With r²SCAN+rVV10, we obtain for LaRhNiSnAs (100) in P4/nmm, no. 129 (film 4.3 angstroms in thickness) an electronic density of states near the Fermi level (within about 0.2 eV) of 0.660 states/eV per atom.

With r²SCAN+rVV10, we obtain for RhNiP in P-62m, no. 189 an electronic density of states near the Fermi level (within about 0.2 eV) of 0.429 states/eV per atom.

Calculations on TiPd5Cu2 (100) in I4/mmm, no. 139 (film 5.9 angstroms in thickness) with HSE06 yield an electronic density of states near the Fermi level (within about 0.2 eV) of 0.359 states/eV per atom.

Calculations on Mg4YPt2 (001) in P4_2/mnm, no. 136 (film 6.7 angstroms in thickness) with PBEsol (remark: doubtful) yield an electronic density of states near the Fermi level (within about 0.2 eV) of 0.589 states/eV per atom.